{"formula": "the reactant complex of the gas-phase ligand exchange MoO2(acac)2 + Al(CH3)3 → MoO2(acac)(CH3) + Al(acac)(CH3)2", "case": "singlet; acac: acetylacetonate", "xc": "PBE0-D3(BJ)//ωB97X-D3(BJ) (ωB97X-V for some structures)", "remark": "not checked against measurements", "H_rel (298 K, separated reactants as zero) [kJ mol⁻¹]": -104.6}
{"formula": "reactant complex of the gas-phase protolysis Ta(N(CH3)2)5 + CH3CH(CH3)OH → Ta(CH3CH(CH3)O)(N(CH3)2)4 + HN(CH3)2", "case": "singlet", "xc": "PBE0-D3(BJ)//ωB97X-D3(BJ)", "remark": "not checked against measurements", "H_rel (298 K, separated reactants as zero) [kJ mol⁻¹]": -26.3}
{"formula": "product-side complex on the gas-phase silylation pathway from Rh(CH2CHCH2)3 + Si2Cl6 to Rh(CH2CHCH2)2(SiCl3) + SiCl3CH2CHCH2", "case": "singlet", "xc": "ωB97M-V//ωB97X-D3(BJ)", "remark": "not checked against measurements", "H_rel (298 K, separated reactants as zero) [kJ mol⁻¹]": -157.6}
{"formula": "reactant complex of the gas-phase oxidative addition Ru(dmbd)(CO)2 + HBr → RuH(dmbd)Br(CO)2", "case": "singlet; dmbd: 2,3-dimethylbutadiene", "xc": "PW6B95-D3(BJ)//ωB97X-D3(BJ)", "remark": "not checked against measurements", "H_rel (298 K, separated reactants as zero) [kJ mol⁻¹]": -45.9}